Calculated properties

At the TPSS level, CuCsO2 (space group Cmcm) (+0.75% isotropic strain within the (001) plane) shows a computed E_g of 1.10 eV. At the HSE06@PBE level, LiAgTa2O6 (space group R32) (+3% biaxial strain in the (0001) plane) shows a computed E_g of 3.93 eV.